Q: What does PET-OMAD-S (machine-learned potential) give for hexagonal AgBiBa6N2 (P-6m2, hexagonal)?
A: The highest zone-centre vibration of the computed cell is 417.6 cm⁻¹.

Experimentally, bulk ZnTe (F-43m) has a band gap of 2.3 eV (300 K).
Task: estimate the hybrid DFT (HSE06) result for the (110) surface of ZnTe (10.9 Å film).
Answer: calculated band gap 2.47 eV

Q: What does DFT (r2SCAN) give for a neutral Zn vacancy (site 2 of 2) in 4H-ZnS (P63mc) (32-atom cell, Zn-rich) (remark: doubtful: it includes the strain energy of another functional's geometry)?
A: The formation energy is 4.62 eV.

Task: estimate the DFT-PBE result for the (100) surface of Mn2RuGe (Ama2) (6.1 Å film).
Answer: net magnetic moment 1.38 μB per atom

Task: estimate the HSE06@PBE result for monoclinic Na2AgIn3S6 (C2/m, monoclinic).
Answer: calculated smallest direct gap 1.882 eV

Q: What does DFT-PBE give for rhombohedral InAlO3 (R32, rhombohedral)?
A: The mean electron effective mass is 0.25 electron masses.

Task: estimate the DFT-PBE result for tetragonal SnGeSe4 (I-4, tetragonal).
Answer: lattice constant a 6.189 Å and lattice constant c 10.03 Å

Q: What does r2SCAN+rVV10 give for the (001) surface of B20 NiSi (P2_13, cubic) (6.7 Å film) (remark: doubtful: it includes the strain energy of another functional's geometry)?
A: The surface energy is 1.24 J/m².